According to GGA-PBEsol, As on O's site in alpha-Ga2O3 in R-3c (charge +5, As relaxed off the site, like an interstitial beside a vacancy) has a distance from As to Ga (the nearest Ga among the neighbors of As and of its starting site) of 2.88 Å, a stretching force constant between As and Ga (the nearest Ga among the neighbors of As and of its starting site) of 4.6 eV/Å², a distance from As to Ga (the 2nd to 3rd nearest Ga among the neighbors of As and of its starting site) of 2.92 Å, a stretching force constant between As and Ga (the 2nd to 3rd nearest Ga among the neighbors of As and of its starting site) of 2.1 eV/Å², a distance from As to Ga (the 4th nearest Ga among the neighbors of As and of its starting site) of 3.14 Å and a stretching force constant between As and Ga (the 4th nearest Ga among the neighbors of As and of its starting site) of 2.6 eV/Å².